Computed values

According to r2SCAN, ZnO in the B4 (wurtzite) structure (monodomain (0001) layer at a biaxial strain of +3%) (remark: not checked against measurements; may be wrong, to judge by measurements) has a d33,eff of a clamped film along the film normal of 11.07 pm/V.
According to PBEsol, wurtzite AlN alloyed with Y at 8.33% of the cation sites ((0001) layer biaxially strained by +3%, one quasi-random Al44Y4N48 structure, one polar domain) (remark: the same calculation in r2SCAN+rVV10 missed its lab check) has a d33,eff of a clamped film along the film normal of 10.82 pm/V.
According to LDA, polar Pca2₁ ZrO2 with cation-site fractions of 6.25% La and 6.25% Nb (coherently strained (001) film, +2% biaxial, disorder represented by one Zr28La2Nb2O64 quasirandom cell, single ferroelectric domain, 1-axis long, 3-axis parallel to the fluorite-referenced polarization) (remark: not checked against measurements) has a d33,eff of a clamped film along the film normal of -8.20 pm/V.
According to PBEsol, wurtzite AlN with Mg on 16.7% of the cation sites and Zr on 16.7% of the cation sites ((0001) film at 0% biaxial strain, one quasi-random Al32Mg8Zr8N48 cell, single domain) (remark: the same calculation in r2SCAN+rVV10 missed its lab check) has a d33,eff of a clamped film along the film normal of 11.97 pm/V.
At the LDA level, ZrO2 (polar orthorhombic Pca2₁) doped with Ba on 6.25% of the cation sublattice and charge-balanced by vacancies on 3.12% of O sites (coherently strained (111) film, 0% biaxial, disorder represented by one Zr30Ba2O62 quasirandom cell, single ferroelectric domain, 1-axis long, 3-axis parallel to the fluorite-referenced polarization) (remark: not checked against measurements) shows a d33,eff of a clamped film along the film normal of -4.26 pm/V.
According to LDA, HfO2 (polar orthorhombic Pca2₁) doped with Ba on 3.12% of the cation sublattice and charge-balanced by vacancies on 1.56% of O sites (coherently strained (111) film, +1% biaxial, disorder represented by one Hf31BaO63 quasirandom cell, single ferroelectric domain, 1-axis long, 3-axis parallel to the fluorite-referenced polarization) (remark: not checked against measurements) has a d33,eff of a clamped film along the film normal of -1.46 pm/V.
According to LDA, wurtzite AlN with Ca on 8.33% of the cation sites and Zr on 8.33% of the cation sites ((0001) film at -3% biaxial strain, one quasi-random Al40Ca4Zr4N48 cell, single domain) (remark: the same calculation in r2SCAN+rVV10 missed its lab check) has a d33,eff of a clamped film along the film normal of 3.40 pm/V.
According to PBEsol, wurtzite AlN with Zn on 8.33% of the cation sites and Ti on 8.33% of the cation sites ((0001) film at -2% biaxial strain, one quasi-random Al40Zn4Ti4N48 cell, single domain) (remark: the same calculation in r2SCAN+rVV10 missed its lab check) has a d33,eff of a clamped film along the film normal of 3.77 pm/V.
According to PBEsol, wurtzite GaN alloyed with Gd at 8.33% of the cation sites ((0001) layer biaxially strained by +3%, one quasi-random Ga44Gd4N48 structure, one polar domain) (remark: the same calculation in r2SCAN+rVV10 missed its lab check) has a d33,eff of a clamped film along the film normal of 5.38 pm/V.
At the PBEsol level, Pca2₁ ZrO2 with 6.25% Ge on the cation sites (coherently strained (111) film, 0% biaxial, disorder represented by one Zr30Ge2O64 quasirandom cell, single ferroelectric domain, 1-axis long, 3-axis parallel to the fluorite-referenced polarization) (remark: not checked against measurements) shows a d33,eff of a clamped film along the film normal of -3.73 pm/V.
According to PBEsol, Hf0.5Zr0.5O2 (polar orthorhombic Pca2₁) doped with Sc on 6.25% of the cation sublattice and charge-balanced by vacancies on 1.56% of O sites (coherently strained (001) film, +3% biaxial, disorder represented by one Hf15Zr15Sc2O63 quasirandom cell, single ferroelectric domain, 1-axis long, 3-axis parallel to the fluorite-referenced polarization) (remark: not checked against measurements) has a d33,eff of a clamped film along the film normal of -7.06 pm/V.
At the r2SCAN level, polar orthorhombic (Pca21) ZrO2 with uncompensated vacancies on 3.12% of the O sites ((111) film at +2% biaxial strain, Zr32O62 cell, single domain, axis 1 the long one and 3 along the polarization as counted from fluorite) (remark: not checked against measurements) shows a d33,eff of a clamped film along the film normal of -0.90 pm/V.
According to LDA, polar orthorhombic (Pca21) HfO2 ((011) film at -2% biaxial strain, single domain, axis 1 the long one and 3 along the polarization as counted from fluorite) (remark: not checked against measurements) has a d33,eff of a clamped film along the film normal of -0.64 pm/V.
According to LDA, wurtzite ZnO alloyed with Be at 25% of the cation sites ((0001) layer biaxially strained by +2%, one quasi-random Zn36Be12O48 structure, one polar domain) (remark: the same calculation in r2SCAN+rVV10 missed its lab check) has a d33,eff of a clamped film along the film normal of 6.50 pm/V.
At the r²SCAN+rVV10 level, ZrO2 (polar orthorhombic Pca2₁) doped with Be on 3.12% of the cation sublattice and charge-balanced by vacancies on 1.56% of O sites (coherently strained (001) film, 0% biaxial, disorder represented by one Zr31BeO63 quasirandom cell, single ferroelectric domain, 1-axis long, 3-axis parallel to the fluorite-referenced polarization) (remark: not checked against measurements) shows a d33,eff of a clamped film along the film normal of -7.54 pm/V.
According to r2SCAN, wurtzite ZnO alloyed with Mg at 16.7% of the cation sites ((0001) layer biaxially strained by -1%, one quasi-random Zn40Mg8O48 structure, one polar domain) (remark: the same calculation in r2SCAN+rVV10 missed its lab check) has a d33,eff of a clamped film along the film normal of 5.12 pm/V.